Calculated properties

compound	space group	system	theory	remark	result
H interstitial near the Si(001) interface with Si₃N₄	-	0.5 Å into Si from interface 1, 1 N bond(s) at q = +1, 1 Si bond(s) at q = -1	TASK	one site in one model; a metastable level in HSE06; the H stays a proton, with its electrons on the stack's own atoms; its depth differs with its charge; the same calculation in HSE06 missed its lab check	(+1/0) charge transition level above the Si VBM 0.94 eV; (0/-1) charge transition level above the Si VBM 0.14 eV
pristine W(110)	-	reaction Mo(NtBu)2(NMe2)2 → Mo(NtBu)2(NMe2)* + NMe2* (Mo(NtBu)2(NMe2)2 = bis(tert-butylimido)bis(dimethylamido)molybdenum) at a full inhibitor layer of acetylacetone (enol) (bound by Hacac → C5H7O2* + ½ H2; 2.7 per nm²), 1.48 nm² periodic slab, gas held at 10 Pa	transition-state theory on optB88-vdW//r2SCAN+rVV10	not checked against measurements; from a constrained structure, not a true saddle; with estimated vibrations	log10 of the first-order rate constant for reaction of the adsorbed species, in s⁻¹, at 250 °C -29.3
A-lanthanum oxide	-	Niᵢ defect, lowest-energy state along the hop path	DFT-PBEsol	not checked against measurements	lowest eigenvalue of the elastic dipole tensor in charge state 0 (positive for lattice expansion) 11.6 eV; middle principal value of the elastic dipole tensor Pij at q = 0 (positive = expands the crystal) 14.9 eV; largest eigenvalue of the defect force-dipole tensor at charge 0 (positive when the defect expands the lattice) 20.1 eV
the aqueous cleavage of the Si-Si bond of Si(SiH3)F2-SiH3 (a cluster model of silicon) by H2F3⁻	-	3 further explicit waters, etchant at 1 mol/L, associative path	r2SCAN-D4/SMD//B3LYP-D4	this method missed its lab check; rough, as its top isn't a saddle	free energy of activation ΔG_act (25 °C, max. rise from reactants or any prior minimum) 66.2 kJ mol⁻¹; common logarithm of the transition-state theory (TST) rate per bond per second in 1 molar etchant at 25 °C 1.2
bulk polar orthorhombic (Pca21) Hf0.5Zr0.5O2	-	-	one-shot HSE06 on r2SCAN+rVV10 orbitals and geometries	not checked against measurements	energy difference E − Em (m: bulk monoclinic P21/c phase) 66.1 meV per cation
gas-phase ion-pair dissociation e⁻ + CrOF → CrO⁺ + F⁻ + e⁻	-	-	B2GP-PLYP-D3(BJ)//ωB97X-D3(BJ)	not checked against measurements; spin-contaminated	thermodynamic threshold energy at 0 K 10.60 eV
H-containing amorphous SiOCN (11 at.% H, simulated as Si₄₀O₄₀N₁₈C₁₀H₁₄)	-	reaction Si-N + NH3 → Si-NH2 + H-N of one molecule with one Si-N bond, lowest located in a site search for this bond type	PBE0-D3(BJ) on r2SCAN+rVV10 geometries	the same calculation in r2SCAN+rVV10 missed its lab check on reaction energies; the glass is a bond-switching model	ΔrE relative to the infinitely separated molecule and glass, negative if exoergic -1.03 eV
a-SiO₂ with an OH site density of 4.1 sites/nm²	-	reaction Mo(cht)(CO)3 → Mo(cht)(CO)2* + CO (Mo(cht)(CO)3 = tricarbonyl(cycloheptatriene)molybdenum) at a full inhibitor layer of acetic acid (bound by AcOH + OH* → C2H3O2* + H2O; 3.4 per nm²), less one molecule per cell,, 1.45 nm² periodic slab, gas held at 10 Pa	transition-state theory on rev-vdW-DF2//r2SCAN+rVV10	not checked against measurements; from a constrained structure, not a true saddle; one patch of a glass that a learned potential made; the slab has a lower form; with estimated vibrations	log10 of the first-order rate constant for reaction of the adsorbed species, in s⁻¹, at 250 °C -8.9
cubic IrAl	Pm-3m	Hᵢ defect	r2SCAN + defect scattering theory	not checked against measurements; spin-orbit coupling would change it	Δρ0/c in the dilute limit 9.64 μΩ cm per at.%
InGaZnO₄ (amorphous, quench rate = 270 K/ps)	-	O atom (bonded to 1 Ga and 2 Zn; to 1 Ga and 3 Zn without the defect; 2.93 Å from the defect) at an O vacancy (charge +2; the missing O was bonded to 1 In and 2 Zn; nearest metals Zn at 2.6 Å, Zn at 2.7 Å, In at 3.1 Å, Zn at 3.5 Å and Ga at 3.6 Å)	DFT-r2SCAN	such values missed their lab check; a learned potential made the glass; includes a lasting rearrangement of the glass	¹⁷O C_Q 4.80 MHz; electric field gradient asymmetry parameter 0.81
silicon atom adsorbed on the (10-10) surface of ruthenium	-	1.4 silicon atoms per square nanometre, energetically most favourable site	RPBE on rescaled rev-vdW-DF2 geometries	the same calculation in rev-vdW-DF2 missed its lab check on pure metals	adsorption energy (Si taken from solid Si, negative if exothermic) -1.40 eV
amorphous Ga-Zn mixed oxide with a molar Ga-to-Zn ratio of 1:2	-	Ga atom (bonded to 4 O; 2.96 Å from the defect) at an O vacancy holding one H (charge +1; as H on metal; the missing O was bonded to 2 Ga and 1 Zn; nearest metals Ga at 1.7 Å, Zn at 2.9 Å, Ga at 3.0 Å, Zn at 3.4 Å and Zn at 3.4 Å)	HSE06 on r2SCAN geometries	such values missed their lab check; a learned potential made the glass	⁷¹Ga QCC (C_Q) 19.6 MHz